Computed values

* low-density non-crystalline InGaZnO<sub>4</sub> (mass density 4.75 g/cm³), Zn atom (bonded to 3 O at 1.83 to 2.06 Å), quenched structure 6, no defects: HSE06 on r2SCAN geometries (remark: such values missed their lab check; a learned potential made the glass; the sign means little, as η is near 1) ⁶⁷Zn quadrupolar coupling constant C_Q -45.7 MHz
* amorphous In-Zn oxide (In:Zn = 1:2), Zn atom (bonded to 3 O at 1.84 to 1.92 Å), defect-free, quenched sample 1: LAK on r2SCAN geometries (remark: such values missed their lab check; a learned potential made the glass) ⁶⁷Zn quadrupolar coupling constant C_Q 59.1 MHz
* amorphous indium zinc oxide with an atomic In:Zn ratio of 2:1, Zn atom (bonded to 4 O at 1.91 to 2.13 Å), quenched structure 2, no defects: LAK on r2SCAN geometries (remark: such values missed their lab check; a learned potential made the glass) ⁶⁷Zn quadrupolar coupling constant C_Q 25.4 MHz
* a-InGaZnO (In:Ga:Zn = 2:1:3), Zn atom (bonded to 4 O at 1.94 to 2.00 Å), quenched structure 1, no defects: r2SCAN with semicore states (remark: such values missed their lab check; a learned potential made the glass) ⁶⁷Zn quadrupolar coupling constant C_Q 22.1 MHz
* amorphous gallium zinc oxide with an atomic Ga:Zn ratio of 1:1, Zn atom (bonded to 4 O; 2.24 Å from the defect) at an O vacancy (charge +2; the missing O was bonded to 1 Ga and 3 Zn; nearest metals Ga at 2.1 Å, Zn at 2.2 Å, Zn at 2.2 Å, Zn at 2.2 Å and Ga at 3.0 Å): LAK on r2SCAN geometries (remark: such values missed their lab check; a learned potential made the glass; includes a lasting rearrangement of the glass) ⁶⁷Zn quadrupolar coupling constant C_Q -18.3 MHz
* a-InGaZnO (In:Ga:Zn = 3:2:1), Zn atom (bonded to 4 O at 1.94 to 2.03 Å), quenched structure 1, no defects: HSE06 on r2SCAN geometries (remark: such values missed their lab check; a learned potential made the glass) ⁶⁷Zn quadrupolar coupling constant C_Q 17.9 MHz
* amorphous In-Ga-Zn oxide (In:Ga:Zn = 4:2:3), Zn atom (bonded to 4 O; 3.55 Å from the defect) at an O vacancy holding two H (charge 0; as two H on metals; the missing O was bonded to 2 In and 2 Ga; nearest metals Ga at 1.7 Å, Ga at 2.2 Å, In at 2.4 Å, In at 2.4 Å and Zn at 3.6 Å): LAK on r2SCAN geometries (remark: such values missed their lab check; a learned potential made the glass) ⁶⁷Zn quadrupolar coupling constant C_Q -24.2 MHz
* amorphous indium zinc oxide with an atomic In:Zn ratio of 1:1, Zn atom (bonded to 4 O; 2.71 Å from the defect) at interstitial H (charge -1; as a hydroxyl; nearest metals Zn at 2.4 Å, Zn at 2.6 Å, Zn at 2.7 Å, Zn at 2.7 Å and Zn at 2.9 Å): LAK on r2SCAN geometries (remark: such values missed their lab check; a learned potential made the glass; it may ionize in a larger cell; metals trap two of the electrons, and in HSE06 such forms are almost never as stable as charge +1; includes a lasting rearrangement of the glass) ⁶⁷Zn quadrupolar coupling constant C_Q 24.3 MHz
* a-InGaZnO (In:Ga:Zn = 5:1:6), Zn atom (bonded to 5 O at 1.94 to 2.47 Å), quenched structure 3, no defects: LAK on r2SCAN geometries (remark: such values missed their lab check; a learned potential made the glass) ⁶⁷Zn quadrupolar coupling constant C_Q 18.8 MHz
* a-InGaZnO (In:Ga:Zn = 3:1:2), Zn atom (bonded to 4 O; 3.67 Å from the defect) at interstitial H (charge +1; as a hydroxyl; nearest metals Zn at 2.2 Å, Ga at 2.5 Å, Ga at 2.8 Å, Zn at 2.8 Å and In at 3.0 Å): DFT (r2SCAN) (remark: such values missed their lab check; a learned potential made the glass; the sign means little, as η is near 1) ⁶⁷Zn quadrupolar coupling constant C_Q 21.1 MHz, electric-field-gradient (EFG) asymmetry η 0.94
* amorphous Ga-Zn oxide (Ga:Zn = 5:1), Zn atom (bonded to 4 O and 1 H; to 5 O without the defect; 1.93 Å from the defect) at an O vacancy holding one H (charge -1; as H on metal; the missing O was bonded to 2 Ga and 2 Zn; nearest metals Ga at 1.4 Å, Ga at 1.7 Å, Ga at 2.1 Å, Ga at 3.0 Å and Ga at 3.6 Å): HSE06 on r2SCAN geometries (remark: such values missed their lab check; a learned potential made the glass; metals trap two of the electrons, and in HSE06 such forms are almost never as stable as charge +1) ⁶⁷Zn quadrupolar coupling constant C_Q -12.4 MHz
* a-InGaZnO (In:Ga:Zn = 2:1:1), Zn atom (bonded to 4 O; 3.90 Å from the defect) at an O vacancy holding two H (charge +2; as one H on metal and a hydroxyl; the missing O was bonded to 1 In, 1 Ga and 2 Zn; nearest metals In at 1.8 Å, Zn at 2.0 Å, Zn at 2.2 Å, Ga at 2.4 Å and Zn at 3.6 Å): HSE06 on r2SCAN geometries (remark: such values missed their lab check; a learned potential made the glass; the sign means little, as η is near 1) ⁶⁷Zn quadrupolar coupling constant C_Q -22.1 MHz